| Compound | Space group | System | Method | Result |
|---|---|---|---|---|
| CaBeO2 | P212121 | temperature: 300 | r²SCAN | phonon thermal conductivity along the c axis at 300 K from r2SCAN Boltzmann transport calculations 4.84 W m⁻¹ K⁻¹ |
| BaBi$_{2}$O$_{6}$ | P$\bar{3}$1m, trigonal | - | r²SCAN | crystal density 6.88 g cm⁻³; formation energy with respect to competing phases -10 meV atom⁻¹; E$_{coh}$ 4.12 eV per atom |
| defect chalcopyrite zinc thiogallate | - | (103) surface plane | r²SCAN | γ$_{surf}$ 0.67 J/m2 |
| MgCdSe2 | Pna21 | - | r²SCAN | incompressibility 50 GPa |
| Cu2HgSnTe2S2 | C2, No. 5 | - | r2SCAN+rVV10, with independent particles | imaginary refractive index k of the film at 365 nm 1.46; Re(ñ) of the film at 365 nm 3.17 |
| Nb$_{2}$VCo$_{3}$ | P6$_{3}$/mmc, hexagonal | (11$\bar{2}$2) surface plane | r²SCAN | work function φ 4.29 eV |
| orthorhombic SiAs2 | Pbam | - | AMSET without the carriers' screening of phonons (r2SCAN's bands fitted to HSE06's, with spin-orbit coupling) | p-type Seebeck coefficient S (10¹⁹ cm⁻³, 600 K, AMSET) 336 μV/K; 1/τ$_{POP}$ (holes, pure crystal, 600 K) 15.3 per ps; relative contribution of polar optical phonons to hole scattering in the pure crystal at 600 K 50 % |
| ditellurium pentoxide (Te$_{2}$O$_{5}$) | P2$_{1}$, monoclinic | - | r²SCAN | lattice thermal conductivity along the most conductive direction at 300 K (BTE, r2SCAN) 9.14 W m⁻¹ K⁻¹ |
| Mg$_{2}$Sn$_{2}$As$_{3}$P | C2, monoclinic | - | HSE | calculated band-gap energy 1.49 eV |
| perovskite holmium scandate | - | - | r²SCAN | G 90 GPa; elastic modulus (E) 232 GPa |
| Nd$_{2}$CoS | R$\bar{3}$m, rhombohedral | - | r²SCAN | ΔH$_{f}$ -0.95 eV per atom |
| Sc6IrO12 | R-3 | - | r²SCAN | atomic volume 11.3 Å³/atom |
| RbBaBr$_{3}$ | R3c, rhombohedral | - | r2SCAN+rVV10 | atomic volume 43.5 Å³/atom |
| BeCdSn$_{2}$P$_{4}$ | I$\bar{4}$, tetragonal | - | AMSET without the carriers' screening of phonons (r2SCAN's bands fitted to HSE06's, with spin-orbit coupling) | relative contribution of polar optical phonons to hole scattering in the pure crystal at 300 K 92 %; AMSET peak σS² along the most favorable axis divided by σS² along the least favorable axis at equal p-type doping and 300 K 1.2; AMSET best-axis power factor S²σ at optimal hole doping at 300 K 17.8 μW/(cm K²); hole conductivity σ$_{p}$ from AMSET (10¹⁹ holes/cm³, 300 K) 190 S/cm; μ$_{h}$ (p = 10¹⁹ cm⁻³, 300 K, AMSET) 119 cm²/Vs |
| Ti$_{4}$SnC$_{3}$ | P6$_{3}$/mmc, hexagonal | - | Ziman's formula (on r2SCAN's electron-phonon coupling, with PBEsol's spin-orbit correction) | (1/ρ)(dρ/dT) of the phonon-limited resistivity at 300 K in r2SCAN with any SOC correction 0.467 % per K |
| MoNi$_{5}$Cu$_{2}$ | I4/mmm, tetragonal | (112) surface plane, NM calculation | r²SCAN | work function φ 4.76 eV |